Formula, Symmetry, System, Method, Remark, Result
pristine Si(001)(2×1), -, "band of the Si-H stretch of SiH bonded to three Si (one mode per cell) at the reacting site after the step SbH3(g) → SbH2* + H* (at the two atoms of one dimer (bare Si and bare Si)), 2.4 nm² per periodic cell", PBEsol, the product may have lower forms, ⟨d⟩ of the stretching bonds 1.505 Å
Ti, "P63/mmc, no. 194", cobalt interstitial defect, r²SCAN, -, local magnetic moment on Co 0.0 μB; defect relaxation volume 12.6 Å3; shortest cobalt-titanium distance 2.03 Å
a-InGaZnO4 at a low density of 5.24 g/cm³, -, "O atom (bonded to 1 In, 1 Ga and 1 Zn; 3.46 Å from the defect) at interstitial H (charge -1; as H on metal; nearest metals In at 1.8 Å, In at 1.9 Å, Zn at 2.6 Å, Ga at 2.8 Å and In at 3.4 Å)", LAK on r2SCAN geometries, such values missed their lab check; a learned potential made the glass; usually not the lowest form at this charge; includes a lasting rearrangement of the glass, ¹⁷O quadrupolar coupling constant C_Q 4.66 MHz
c-In2O3, -, "magnesium–vacancy defect pair (Mg_In–V_O), charge +2, spin 1/2, on the In site with 6 O at a mean 2.19 Å, about C1 symmetry, nucleus: In with 6 O at 2.15 to 2.26 Å, 2.26 Å from the atom with the most spin", DD-PBE0 on HSE06 geometries, the isotropic part lacks core polarization, A_iso(¹¹⁵In) -57.7 MHz; ¹¹⁵In anisotropic HF coupling A_aniso (A∥ = A_iso + 2A_aniso) -1.78 MHz
one Li atom on free-standing monolayer 1H-MoSe2 with two neighbouring empty Se columns, -, -, rev-vdW-DF2 on r2SCAN+rVV10 geometries, not checked against measurements; assumes that the spin changes freely, "ΔE‡ for passage through the sheet, relative to the landing site 1.41 eV"
Ti in place of one Ni atom in the top plane of the ferromagnetic Ni(100) surface, -, -, RPBE on rescaled rev-vdW-DF2 geometries, the same calculation in rev-vdW-DF2 missed its lab check on pure metals, "E_sub (Ti from Ti(s), Ni to FM Ni(s)) -1.31 eV; E_seg (vs. equivalent site 5.2 Å deep, negative when this site is preferred) 0.11 eV"
a-SiC:H with 42 at.% H (modeled as Si40C44H60), -, "reaction Si-H + H2 → Si-H + H2 of one molecule with one Si-H bond, at one 1.49 Å bond picked for a low transition state, with the attacked Si bonded to 1 H and 3 C, and the leaving H to 1 Si, in the product", r2SCAN+rVV10, the glass is a bond-switching model, net Bader charge of the silicon atom under attack 2.71 e; partial charge (Bader) on the attacking H of the molecule -0.67 e
β-Si3N4(0001) with 6.0 NH2 and 6.0 NH per nm², -, "band of the rock of CH3 bonded to Si (the 2nd highest in wavenumber of 3 such; one mode per cell) at the reacting site after the step N-H* + SiMe3Cl → N-SiMe2Cl* + CH4, 1.5 nm² cell", HSE06-D3(BJ), not checked against measurements; the product may have lower forms, IR intensity per cell with the field normal to the surface 3.0 km/mol
α-AlF3(01-12) at its sixfold site, -, "ligand transfer F* + SiCl4 → Cl* + SiFCl3, which hands Cl to a top Al atom (originally bonded to 6 F; already with 1 Cl in place of as many F), 1.92 nm² cell", transition-state theory on HSE06-D3(BJ)//r2SCAN+rVV10, r2SCAN+rVV10 missed its lab check on barriers; the products lie above the transition state, "log10 r (r in s⁻¹ per free site) from the gas phase at 1 Torr, 150 °C -15.0; log10 r (r in s⁻¹ per free site) from the gas phase at 1 Torr, 250 °C -12.0; log10 r (r in s⁻¹ per free site) from the gas phase at 1 Torr, 350 °C -9.9; log10 of the rate constant (s⁻¹) from the adsorbed state at 150 °C -10.1; log10 of the rate constant (s⁻¹) from the adsorbed state at 250 °C -5.9; log10 of the rate constant (s⁻¹) from the adsorbed state at 350 °C -3.0"
formation of [Fe(H2NSO3)(H2O)5]²⁺ from [Fe(H2O)6]³⁺ and H2NSO3⁻ in aqueous solution with release of H2O, -, "ligand, in any protonation state: sulfamate", ωB97M-V/C-PCM//B3LYP-D4 with no outer waters, the same calculation in ωB97M-V/SMD missed its lab check, log K for binding at 25 °C 12.8
adsorbate-free Mo(110), -, "Cl atom (bonded to Ti, and to 3 Mo of the surface; one of 2 alike) of intact adsorbed TiCl4, areal coverage of 0.89 per square nanometer", r2SCAN ΔSCF on r2SCAN+rVV10 geometries, "not checked against measurements; partly dissociated, with a bond stretched by over 18%; at best metastable, as a reacted form is lower", "ΔE_B(Cl 2p3/2) relative to Ti-bonded Cl in TiCl4 gas with the surface's pre-adsorption work function added -1.82 eV; Cl 2p3/2 CLS in the initial-state approximation, relative to Cl bonded to Ti in gas-phase TiCl4, after addition of the adsorbate-free slab's work function 0.81 eV; core-hole screening part of the Cl 2p3/2 CLS relative to Cl bonded to Ti in an isolated TiCl4 molecule, with the pre-adsorption surface work function added to the binding energy -2.63 eV"
amorphous InGaZnO_x (In/Ga/Zn molar ratio 1/1/4), -, "In atom (bonded to 5 O at 2.06 to 2.29 Å), defect-free, melt-quenched sample 1", HSE06 on r2SCAN geometries, "such values missed their lab check, which had only other elements; a learned potential made the glass", ¹¹⁵In NQCC (C_Q) -221 MHz